DFT results

When an O atom (neighbours Ga at 1.84 Å (which has 4 O), Ga at 1.85 Å (4 O), In at 2.12 Å (6 O)) in amorphous oxide of In and Ga in the atomic ratio 1:1 (pristine, quenched model 1, 1 eV broadening, energies calibrated against the measured ZnO peak) is calculated with LAK with a full core hole on r2SCAN geometries (remark: not checked against measurements; a learned potential made the glass), the O K-edge XANES peak height (absolute cross section, peak 1 of 3) is 0.74 Mb, the oxygen K-edge photoabsorption cross section at peak 2 of 3 is 0.94 Mb and the oxygen K-edge X-ray absorption cross section at peak 3 of 3 is 0.83 Mb.